Simulation summary

clean, 2×1-reconstructed (001) face of silicon, gain peak (mostly the symmetric B-H stretch of BH2 bonded to Ge) in the infrared difference spectrum (after less before, reacting groups only, field normal to the surface, 20 cm-1 line width) of the step BH3(g) → BH2* + H* (at neighbouring atoms of two dimers in one row (bare Si and bare Ge)), cell area 2.4 nm² by r2SCAN+rVV10 (remark: not checked against measurements; this method's intensities are noisy on Si and Ge, and weak ones by twofold or more; the product may have lower forms) → IR band strength gained per cell, quoted for a single line with the same peak height 20 km/mol
amorphous SiO2 surface carrying 4.1 × 10¹⁴ OH/cm², gain peak (mostly the antisymmetric Si-O stretch of O bonded to two Si) in the infrared difference spectrum (after less before, reacting groups only, field normal to the surface, 20 cm-1 line width) of the step O-H* + SiCl4 → O-SiCl3* + HCl, cell area 1.5 nm² by r2SCAN+rVV10 (remark: not checked against measurements; one small patch, and a learned potential made the glass; the product may have lower forms) → IR band strength gained per cell, quoted for a single line with the same peak height 210 km/mol